Computed values

| Crystal | System | Theory | Remark | Result |
|---|---|---|---|---|
| α-cristobalite SiO2(101) with 4.9 single silanols per nm² | reaction O-Hf(C5H5)(NMe2)2* + MeOH → O-Hf(C5H5)(NMe2)(OMe)* + HNMe2 (co-reactant's ligand exchange; following O-H* + HfCp(NMe2)3 → O-Hf(C5H5)(NMe2)2* + HNMe2; the grafted Hf is bonded to one O of the surface), 1.63 nm² cell | transition-state theory on ωB97M-V//r²SCAN+rVV10 | r2SCAN+rVV10 missed its lab check on barriers; a higher saddle may lie on the way; a lower path may exist | log10 of the surface reaction rate constant in s⁻¹, starting from the adsorbed state, at 300 °C 8.8; log10 of the surface reaction rate constant in s⁻¹, starting from the adsorbed state, at 400 °C 9.4 |
| amorphous Si3N4 with 4.3 NH2 and 4.3 NH per nm² | etch step (*N)2SiF2 + HF(g) + NH3(g) → (*N)SiF3 + *NH + NH3(g) (HF breaking the Si-N back bond, with NH3 as the proton's relay; once the site has reacted with 1 HF), at the Si that starts bonded to F at 1.59, F at 1.61, N at 1.73 and N at 1.75 Å, whose 1.75 Å bond breaks, 1.16 nm² cell | transition-state theory on r²SCAN+rVV10 | this method missed its lab check on barriers; a lower path may exist; a proton is already shared or passed in the adsorbed state; its edge-sharing tetrahedra may be unusually reactive; one patch of a glass that a learned potential made; one site of one small amorphous model; the surface is metastable, as it has a lower form | log10 k (k in s⁻¹, reaction from the adsorbed state, 250 °C) -1.4; log10 k (k in s⁻¹, reaction from the adsorbed state, 600 °C) 3.9 |